Crystal  Symmetry  Case  Method  Mean transverse strain [%]
In$_2$Al$_2$SbAs$_3$  P$\bar{4}$m2  uniaxial strain ∥ [001]: -0.75%  HSE06 hybrid DFT  0.252
1T-hafnium disulphide  P$\bar{3}$m1  uniaxial strain ∥ [1$\bar{1}$00]: +1.2%  r²SCAN+D3(BJ)  -0.212
RbLiCl$_2$  P4/nmm  uniaxial strain ∥ [001]: +1.6%  r2SCAN meta-GGA  -0.143
GaAl$_2$PAs$_2$  I$\bar{4}$m2  uniaxial strain ∥ [001]: +2%  r2SCAN meta-GGA  -0.611
27R-SiC  R3m  -1% uniaxial strain along [0001]  r2SCAN meta-GGA  0.085
ScInN$_2$  P3m1  uniaxial strain ∥ [1$\bar{1}$00]: -4.5%  r2SCAN meta-GGA  1.694
Y2In  P63/mmc  -1.2% uniaxial strain along [1-100]  r2SCAN meta-GGA  0.433
BeZnTe$_2$  P$\bar{4}$m2  uniaxial strain ∥ [110]: -0.8%  r2SCAN meta-GGA  0.262
iron disilicide  P4/mmm  uniaxial strain ∥ [001]: -2%  r2SCAN meta-GGA  0.478
Ni2B  I4/mcm  +2.4% uniaxial strain along [001]  r2SCAN meta-GGA  -0.628
1T-tin(IV) selenide  P$\bar{3}$m1  uniaxial strain ∥ [1$\bar{1}$00]: +2.25%  r²SCAN+D3(BJ)  -0.636
In$_4$Al$_3$As$_2$Sb$_5$  R3m  uniaxial strain ∥ [0001]: +3%  r2SCAN meta-GGA  -0.629
Mn$_2$AlGe  I4mm  uniaxial strain ∥ [110]: +1%  r2SCAN meta-GGA  -0.214
Ge$_2$S$_3$  R$\bar{3}$  uniaxial strain ∥ [0001]: +2%  r²SCAN+rVV10  -0.231
YScIn$_2$N$_4$  R3m  uniaxial strain ∥ [0001]: -3%  DFT (PBEsol)  0.699
TiPt$_2$Se$_4$Te$_2$  P$\bar{3}$m1  uniaxial strain ∥ [11$\bar{2}$0]: -1%  r²SCAN+D3(BJ)  0.387
ThCr2Si2-type SrRh$_2$As$_2$  -  uniaxial strain ∥ [001]: +3.6%  r2SCAN meta-GGA  -0.916
chalcopyrite copper gallium disulfide  I$\bar{4}$2d  uniaxial strain ∥ [110]: -3%  HSE06 hybrid DFT  0.853
cinnabar-type cadmium telluride  -  uniaxial strain ∥ [1$\bar{1}$00]: +0.5%  r2SCAN meta-GGA  -0.148
MgZr$_2$Rh  P4mm  uniaxial strain ∥ [110]: +1.5%  r2SCAN meta-GGA  -0.487
SiGe9  I-4m2  +0.8% uniaxial strain along [110]  HSE06 hybrid DFT  -0.205
In$_2$Ga$_2$PSb$_3$  P3m1  uniaxial strain ∥ [0001]: -0.8%  r2SCAN meta-GGA  0.173
LaRu$_2$Si$_2$N  I4/mmm  uniaxial strain ∥ [110]: +1.5%  r2SCAN meta-GGA  -0.446
tantalum phosphide  I4$_1$md  uniaxial strain ∥ [001]: -1.2%  r2SCAN meta-GGA  0.312
CdZn$_3$Se$_2$Te$_2$  R3m  uniaxial strain ∥ [11$\bar{2}$0]: +2.25%  HSE06 hybrid DFT  -0.647
CaGeN  P4/nmm  uniaxial strain ∥ [001]: +1%  r2SCAN meta-GGA  -0.188
RuPd$_5$  P$\bar{6}$2m  uniaxial strain ∥ [11$\bar{2}$0]: +3%  r2SCAN meta-GGA  -1.018
Cs$_2$PtF$_4$Cl$_2$  I4/mmm  uniaxial strain ∥ [001]: +1%  r2SCAN meta-GGA  -0.120
Ti$_2$RuZn  P4/mmm  uniaxial strain ∥ [001]: +1%  r2SCAN meta-GGA  -0.306
silver indium diselenide  R$\bar{3}$m  uniaxial strain ∥ [1$\bar{1}$00]: -1.5%  r2SCAN meta-GGA  0.505
InBSb$_2$  P$\bar{4}$m2  uniaxial strain ∥ [001]: +1.6%  DFT (PBEsol)  -0.552
NaBaSF  P4/nmm  +2.4% uniaxial strain along [001]  r2SCAN meta-GGA  -0.682